{"compound": "TbScGe2O7", "space_group": "C2", "method": "r²SCAN", "electron mass (at 21° from c) [m_e]": 0.42, "electron mass (at 7° from [101]) [m_e]": 0.52, "electron mass (along b) [m_e]": 0.53}
{"compound": "KCdRhF6", "space_group": "Imma", "method": "r²SCAN", "electron mass (along b) [m_e]": 0.72, "electron mass (along a) [m_e]": 28, "electron mass (along c) [m_e]": 28}
{"compound": "KCeZnSe3", "space_group": "Cmcm", "method": "r²SCAN+rVV10", "electron mass (along a) [m_e]": 7.0, "electron mass (along c) [m_e]": 26}
{"compound": "Cu2NiSn3S8", "space_group": "R-3m", "method": "r²SCAN", "electron mass (in the ab plane) [m_e]": 0.72, "electron mass (along c) [m_e]": 0.79}
{"compound": "MgV5O10", "space_group": "P1", "method": "r²SCAN+U", "electron mass (at 10° from [1−10]) [m_e]": 2.1, "electron mass (at 17° from c) [m_e]": 4.6, "electron mass (at 21° from [110]) [m_e]": 42}
{"compound": "C4H6AuClN2", "space_group": "P-1", "method": "r²SCAN+rVV10", "electron mass (at 11° from [110]) [m_e]": 4.4, "electron mass (at 25° from [1−1−1]) [m_e]": 5.2, "electron mass (at 18° from [1−11]) [m_e]": 8.0}
{"compound": "C11H14ClNO", "space_group": "P-1", "method": "r²SCAN+rVV10", "electron mass (at 8° from a) [m_e]": 2.4, "electron mass (at 17° from b) [m_e]": 5.0, "electron mass (at 16° from the normal to the ab plane) [m_e]": 7.6}
{"compound": "beryllium oxide (BeO)", "space_group": "P63/m", "method": "r²SCAN", "electron mass (in the ab plane) [m_e]": 0.67, "electron mass (along c) [m_e]": 0.66}
{"compound": "C10H9N", "space_group": "P21/c", "method": "r²SCAN+rVV10", "electron mass (at 19° from the normal to the ab plane) [m_e]": 1.5, "electron mass (along b) [m_e]": 2.4, "electron mass (at 19° from a) [m_e]": 4.9}
{"compound": "RbTl2TaSe4", "space_group": "I-42m", "method": "r²SCAN+rVV10", "electron mass (in the ab plane) [m_e]": 1.5, "electron mass (along c) [m_e]": 1.3}
{"compound": "C6H6N4O2", "space_group": "P-1", "method": "r²SCAN+rVV10", "electron mass (at 6° from a) [m_e]": 1.6, "electron mass (at 16° from c) [m_e]": 3.7, "electron mass (at 3° from the normal to the ac plane) [m_e]": 32}
{"compound": "Ba2AgSbO6", "space_group": "I4/m", "method": "r²SCAN", "electron mass (in the ab plane) [m_e]": 2.7, "electron mass (along c) [m_e]": 3.1}
{"compound": "BaLaCuTeSeS", "space_group": "Pnma", "method": "r²SCAN+rVV10", "electron mass (along b) [m_e]": 0.38, "electron mass (along a) [m_e]": 0.88, "electron mass (along c) [m_e]": 1.6}
{"compound": "Na3TmBi2S6", "space_group": "C2/m", "method": "r²SCAN", "electron mass (along b) [m_e]": 0.39, "electron mass (along a) [m_e]": 0.39, "electron mass (normal to the ab plane) [m_e]": 22}
{"compound": "Ba3InCl3F6", "space_group": "P63/m", "method": "r²SCAN", "electron mass (in the ab plane) [m_e]": 0.79, "electron mass (along c) [m_e]": 0.97}
{"compound": "TlCdFe2Br8", "space_group": "P1", "method": "r²SCAN+U+rVV10", "electron mass (at 4° from b) [m_e]": 7.4, "electron mass (at 7° from the normal to the ab plane) [m_e]": 36}
{"compound": "C10H8N8", "space_group": "P-1", "method": "r²SCAN+rVV10", "electron mass (at 4° from the normal to the ab plane) [m_e]": 6.4, "electron mass (at 16° from b) [m_e]": 23}
{"compound": "Ba(ClO4)2·3H2O", "space_group": "P63/m", "method": "r²SCAN", "electron mass (in the ab plane) [m_e]": 0.60, "electron mass (along c) [m_e]": 0.49}
{"compound": "KMnOsO6", "space_group": "P312", "method": "r²SCAN", "electron mass (in the ab plane) [m_e]": 5.7}
{"compound": "BaMg3TiN4", "space_group": "Cm", "method": "r²SCAN", "electron mass (along b) [m_e]": 1.1, "electron mass (at 8° from c) [m_e]": 1.5, "electron mass (at 8° from the normal to the bc plane) [m_e]": 2.7}
{"compound": "InGeF3", "space_group": "P21", "method": "r²SCAN+rVV10", "electron mass (along b) [m_e]": 0.32, "electron mass (at 18° from the normal to the bc plane) [m_e]": 0.59, "electron mass (at 18° from c) [m_e]": 1.1}
{"compound": "NaTiO(PO4)", "space_group": "Pna21", "method": "r²SCAN", "electron mass (along c) [m_e]": 8.3, "electron mass (along b) [m_e]": 13}
{"compound": "selenium dioxide (SeO2)", "space_group": "Cc", "method": "r²SCAN+rVV10", "electron mass (along c) [m_e]": 1.1, "electron mass (along b) [m_e]": 1.4, "electron mass (normal to the bc plane) [m_e]": 19}
{"compound": "C10H14N2O6", "space_group": "C2", "method": "r²SCAN+rVV10", "electron mass (along c) [m_e]": 2.0}
{"compound": "Sr2MgTeO6", "space_group": "C2/m", "method": "r²SCAN", "electron mass (along b) [m_e]": 0.43, "electron mass (at 5° from the normal to the bc plane) [m_e]": 0.47, "electron mass (at 5° from c) [m_e]": 0.48}
{"compound": "Gd2Cl5", "space_group": "P21/m", "method": "r²SCAN+rVV10", "electron mass (along b) [m_e]": 28}
{"compound": "Ba8Bi4H2O", "space_group": "I4/mmm", "method": "r²SCAN+rVV10", "electron mass (in the ab plane) [m_e]": 0.19, "electron mass (along c) [m_e]": 2.1}
{"compound": "K4MnO4", "space_group": "P-1", "method": "r²SCAN+U", "electron mass (at 2° from a) [m_e]": 2.9, "electron mass (at 18° from the normal to the ac plane) [m_e]": 3.8, "electron mass (at 13° from the normal to the ab plane) [m_e]": 12}
{"compound": "lithium oxide (Li2O)", "space_group": "P42/mnm", "method": "r²SCAN", "electron mass (in the ab plane) [m_e]": 0.51, "electron mass (along c) [m_e]": 0.94}
{"compound": "Pb2ThCl8", "space_group": "Cm", "method": "r²SCAN+rVV10", "electron mass (along b) [m_e]": 0.79, "electron mass (at 18° from the normal to the bc plane) [m_e]": 0.93, "electron mass (at 18° from c) [m_e]": 2.9}
{"compound": "CsNaNbCl6", "space_group": "P-31c", "method": "r²SCAN+rVV10", "electron mass (in the ab plane) [m_e]": 4.8, "electron mass (along c) [m_e]": 14}
{"compound": "Tm2(C2O4)3·6H2O", "space_group": "P-1", "method": "r²SCAN+rVV10", "electron mass (at 6° from [1−10]) [m_e]": 3.8, "electron mass (at 10° from [110]) [m_e]": 7.2, "electron mass (at 3° from the normal to the ab plane) [m_e]": 22}